Calculated properties

wurtzite GaN (P63mc), Ca on Ga's site next to Mn on Ga's site, net spin 4 μB at charge -1 and 5 μB at charge -2 by DD-r2SCAN (remark: the pair isn't bound at some charges; from an extrapolated curve; such barriers missed their lab check, and real ones can be far lower) => classical capture barrier from the configuration-coordinate curves (hole capture at charge -2) 2.03 eV